Simulation summary

Calculations on infinite-layer YNiO2 (P4/mmm) with mBEEF yield an electronic DOS in a window of about ±0.2 eV centered on the Fermi energy of 0.135 states/eV per atom and a spin polarisation in the vicinity of the Fermi level of 33.70 %.
Calculations on ordered W0.75Mo0.25O3 (I4mm, no. 107) with PBEsol yield an E_f of -2.15 eV/atom.
Calculations on Sb4S3 (R-3m, no. 166) with rev-vdW-DF2 yield a lowest optical-branch frequency at the BZ center (negative for an imaginary mode) of 29.73 cm⁻¹.
Calculations on Cs2UI6 (P-3m1, no. 164) with PBEsol yield a maximum local spin moment of 2.030 μ_B.
With TPSSh, we obtain for ordered ZnSe0.125Te0.875 (Pmm2, no. 25) (+1.2% shear strain between [100] and [001]) (remark: doubtful) an extinction coefficient at 589 nm of 0.060 and an extinction coefficient at 193 nm of 2.163.
With r2SCAN, we obtain for Hf2CAs (P63/mmc, no. 194) an E_f of -1.13 eV/atom.
With r²SCAN+D3(BJ), we obtain for ordered Hf0.5Zr0.5I2Cl (C2, no. 5) (+2% biaxial strain in the (001) plane, other dimensions held) a R at 589 nm of 12.66 %, a refractive index at a wavelength of 589 nm of 2.103, an extinction coefficient at 589 nm of 0.055, a refractive index at a wavelength of 193 nm of 2.090 and an extinction coefficient at 193 nm of 0.886.
With PBEsol, we obtain for Sc6AlSn (P4/mmm) a calculated bandgap energy of 0.00 eV.
With MEAM (force field), we obtain for Cr3FeCo4 (Pmm2, no. 25) an average volume per atom of 11.4 Å³ per atom.
Calculations on VAu3 (Pm-3m, no. 221) (on the lattice of VPt3) with SOGGA yield an electronic DOS in a window of about ±0.2 eV centered on the Fermi energy of 0.870 states/eV per atom, a ⟨v_F⟩ of 2.598 10⁵ m/s, a spin polarisation in the vicinity of the Fermi level of 26.45 %, an elastic modulus C12 of 322.5 GPa, an elastic modulus C44 of 79.89 GPa and a maximum local spin moment of 2.402 μ_B.
Calculations on Fe2Co2Cu5Au3 (Cm, no. 8) (-1.5% biaxial strain in the (001) plane, other dimensions held) with HSE06 yield a calculated bandgap energy of 0.00 eV.
With PBEsol, we obtain for ScOI (Pmmn) a conduction-band effective mass of 1.30 m₀.